Simulation summary

orthorhombic CoTe2 in Pnnm; r2SCAN; max. atomic moment: 1.17 Bohr magnetons; μ_0M_s: 0.17 T; absolute spin polarisation at the Fermi level: 100 %; ferromagnetic stabilization energy relative to the lowest competing magnetic order: 86 meV per magnetic atom
TiV₂O₇ (100) surface in Pa3̄; r2SCAN; VBM depth below vacuum: 8.82 eV
P₂TeSe₂ in C2/m; r2SCAN+rVV10; mean atomic volume: 24.6 Å³/atom
Mo₂MnB₂ in P4/mbm; r2SCAN; ρ: 8.36 g cm⁻³; energy relative to competing phases: -64 meV/atom; cohesive energy per atom: 5.86 eV/atom; electronic DOS g(E_F): 0.33 per eV per atom
NiAlTeO₆ in P1; r2SCAN+U; net spin moment: 0.11 μ_B/atom
InAsO₃ in R3m; r2SCAN; net spin moment: 0.00 μ_B/atom
half-Heusler LiMgSb in F4̄3m; r2SCAN+rVV10; ρ: 3.52 g cm⁻³; energy relative to competing phases: -87 meV/atom; cohesive energy per atom: 2.76 eV/atom
sodium cuprate(III) in C2/m, (101̄) slab; r2SCAN; surface energy σ: 0.34 J/m^2
Na₃ScCl₆ in P2₁/c; HSE06; calculated energy gap: 5.61 eV
Ti₂PdCu₂ in Immm; r2SCAN; E_f: -0.25 eV/atom
LiSrPO4 in P61; SCAN; ρ: 3.59 g cm⁻³
PrAg5Al7 in Imm2; r2SCAN; E_f: -0.21 eV/atom